isolated Ta atom on free-standing monolayer 1H-MoS2 stretched biaxially by 6%, with two closest-spaced S vacancies on opposite faces, at the transition state for passing through by r2SCAN+rVV10 -> deformation energy of the sheet 1.42 eV
one Pb atom on free-standing monolayer 1H-WSe2 with O in place of one Se of the upper face, at the transition state for passing through by r2SCAN+rVV10 -> deformation energy of the sheet 7.00 eV